HfF4(100), reaction Hf* + 4 F* + 2 Hacac(g) → Hf vacancy + HfF2(acac)2(g) + 2 HF(g) at a top Hf atom (originally bonded to 6 F), 1.52 nm² cell / ωB97M-V//r2SCAN+rVV10 (remark: r2SCAN+rVV10 missed its lab check on which materials etch) / overall reaction energy per atom removed: 2.93 eV